Calculated properties

At the DFT (LDA) level, monoclinic benzene (C6H6) (space group P21/c) (at 1.5 GPa) (remark: without LO-TO splitting) shows a highest-frequency Γ mode without LO–TO splitting of 3078 1/cm.